Simulation summary

compound & system & theory & remark & initial-state contribution to the O 1s binding energy shift from the average over O atoms in the defect-free film [eV] & O 1s BE shift (initial state only, same atom, defective minus pristine) [eV] \\
\hline
amorphous 3:1:2 indium-gallium-zinc oxide & O atom (bonded to 2 In and 1 Ga; 3.11 Å from the defect) at interstitial H (charge -1; as a hydroxyl; nearest metals In at 2.3 Å, In at 2.4 Å, In at 2.4 Å, In at 2.8 Å and In at 2.9 Å) & DFT-r2SCAN & not checked against measurements; a learned potential made the glass; it may ionize in a larger cell; metals trap two of the electrons, and in HSE06 such forms are almost never as stable as charge +1; without the cell's charged background, about 0.2 eV higher per unit of positive charge; with the core hole its sign may differ & -0.66 & -0.05 \\
low-density a-InGaZnO$_4$ (ρ = 5.53 g/cm³) & O atom (bonded to 3 In and 1 Zn; to 3 In without the defect; 2.91 Å from the defect) at an O vacancy (charge 0; the missing O was bonded to 1 In, 1 Ga and 1 Zn; nearest metals Zn at 2.2 Å, In at 2.2 Å, Ga at 2.6 Å, Zn at 3.2 Å and Zn at 3.3 Å) & DFT-r2SCAN & not checked against measurements; a learned potential made the glass; it may ionize in a larger cell; with the core hole its sign may differ & -0.04 & 0.03 \\
amorphous 1:3:6 indium-gallium-zinc oxide & O atom (bonded to 3 Ga; 3.11 Å from the defect) at an O vacancy (charge +2; the missing O was bonded to 1 Ga and 2 Zn; nearest metals Zn at 1.9 Å, Ga at 2.4 Å, Zn at 2.5 Å, Ga at 2.8 Å and Zn at 3.6 Å) & DFT-r2SCAN & not checked against measurements; a learned potential made the glass; without the cell's charged background, about 0.2 eV higher per unit of positive charge; with the core hole its sign may differ & 0.52 & -0.08 \\
amorphous 4:2:3 indium-gallium-zinc oxide & O atom (bonded to 2 In and 1 Ga; 3.27 Å from the defect) at interstitial H (charge -1; as a hydroxyl; nearest metals Zn at 2.4 Å, Zn at 2.6 Å, Ga at 2.7 Å, In at 2.8 Å and In at 2.8 Å) & DFT-r2SCAN & not checked against measurements; a learned potential made the glass; metals trap two of the electrons, and in HSE06 such forms are almost never as stable as charge +1; without the cell's charged background, about 0.2 eV higher per unit of positive charge; with the core hole its sign may differ & -0.33 & 0.02 \\